GdAlH₆ in No. 166 was studied in TASK, where its theoretical E_gap equals 3.07 eV.

Sr₃MoO₆ in No. 12 was studied in GW (G0W0@r2SCAN), where its theoretical E_gap equals 3.90 eV.

Within DFT-r2SCAN, Pb₂STe in No. 160 ((0001) in-plane biaxial strain of +0.5%) is found to have a theoretical E_gap of 0.87 eV.

Within DFT-PBEsol, AgPd2Sn4 in R-3m (on the lattice of AgCu2Sn4) is found to have a theoretical E_gap of 0.00 eV.

Within DFT-PBEsol, KRbCd2Ir2Cl12 in C2 (-1% uniaxial strain along [100]) is found to have a theoretical E_gap of 2.19 eV.

Within DFT-r2SCAN, LiMoPO in No. 51 ((100) in-plane biaxial strain of +2.4%) is found to have a theoretical E_gap of 0.00 eV.

Ni2AgAl5 in Imm2 was studied in DFT-HSE06, where its theoretical E_gap equals 0.00 eV.

N₂O in No. 62 (+1.12% shear, axes [001] and [100]) was studied in rev-vdW-DF2, where its theoretical E_gap equals 5.66 eV.

Cu₂ZnO₃ in No. 164 was studied in DFT-HSE06, where its theoretical E_gap equals 0.00 eV.

Within TM, PtCo₃ in No. 221 ((110) in-plane biaxial strain of -1.6%) is found to have a theoretical E_gap of 0.00 eV.

Within HSE06+D3(BJ), BiSH in No. 156 (with the lattice vectors of BiSF) is found to have a theoretical E_gap of 1.08 eV.

Au₇Al₃ in No. 12 was studied in MS-B86bl, where its theoretical E_gap equals 0.00 eV.

Ti₃Zr₂SSe₉ in No. 156 (with the lattice vectors of Hf₃Zr₂SSe₉) was studied in rev-vdW-DF2, where its theoretical E_gap equals 0.00 eV.

Within AM05, Sr₂PtNiO₆ in No. 148 (remark: doubtful: the gap is so narrow that the bands may be crossed or inverted) is found to have a theoretical E_gap of 0.02 eV.

ZnCd3SeTe3 in R3m was studied in DFT-HSE06, where its theoretical E_gap equals 0.99 eV.

CaMgTi₄O₁₀ in No. 38 (+0.5% strain applied along the [001] axis) was studied in DD-r2SCANH, where its theoretical E_gap equals 6.12 eV.

Within DFT-PBEsol, Ru₂ZnGa in No. 139 (with the lattice vectors of Fe₂ZnGa) is found to have a theoretical E_gap of 0.00 eV.

Within DFT-HSE06, IrCo₂RuSi₄ in No. 47 (external pressure of 15 GPa) is found to have a theoretical E_gap of 0.00 eV.

C₄H₂N₂O₄ in No. 14 (external pressure of 1.5 GPa) was studied in DFT (LDA), where its theoretical E_gap equals 1.99 eV.

Si₅Ge₄Sn in No. 44 (+2.4% strain applied along the [001] axis) was studied in DFT-r2SCAN, where its theoretical E_gap equals 0.34 eV.

Within DFT-HSE06, MgGeAs₂ in No. 122 (+2.4% equibiaxial strain in (100), other strain components zero) is found to have a theoretical E_gap of 1.25 eV.

Within DFT-HSE06, TlSnBi in No. 107 is found to have a theoretical E_gap of 0.00 eV.

Within DD-RSH-CAM, CTe2 in Pnma is found to have a theoretical E_gap of 1.99 eV.

Within TPSS, Ta2Se3 in P21/m is found to have a theoretical E_gap of 0.00 eV.

Nb₂MoWS₆Se₂ in No. 1 ((001) in-plane biaxial strain of -3%) was studied in DFT (LDA), where its theoretical E_gap equals 0.00 eV.

KTlHg₂Sb₂ in No. 164 was studied in DFT-r2SCAN, where its theoretical E_gap equals 0.00 eV.

Within PBE0, Zn7HgSe7Te in P3m1 (+2% uniaxial strain along [0001]) is found to have a theoretical E_gap of 1.60 eV.

RuCo₂Ni₂Si₁₀ in No. 160 ((0001) in-plane biaxial strain of -3.6%) was studied in HISS, where its theoretical E_gap equals 0.00 eV.

Within DFT (LDA), SnPt₃Se₈ in No. 12 (+1.12% shear, axes [010] and [100]) (remark: doubtful: the gap is so narrow that the bands may be crossed or inverted) is found to have a theoretical E_gap of 0.13 eV.

Ti₈C₂N₃ in No. 12 (+1.5% equibiaxial strain in (001), other strain components zero) was studied in TM, where its theoretical E_gap equals 0.00 eV.

Within DFT-HSE06, Ga₂Al₄Sb₃As₃ in No. 156 is found to have a theoretical E_gap of 0.97 eV.

MoAsP in No. 29 (+2% equibiaxial strain in (001), other strain components zero) was studied in DFT-HSE06, where its theoretical E_gap equals 0.00 eV.